Calculated properties

Compound  Case  Method  Remark  N 1s CLS in the initial-state approximation, relative to the substrate peak [eV]
bare TiN(100)  N atom (in C6H18HfN3; bonded to 2 C and Hf, and to Ti of the surface; one of 2 alike) of the adsorbed product of the step Hf(NMe2)4 → Hf(NMe2)3* + NMe2*, coverage 0.86 per nm²  r2SCAN ΔSCF on r2SCAN+rVV10 geometries  its lab check passed, but had no case like this; the program warned about the relaxation's electronic state; the product may have lower forms  0.94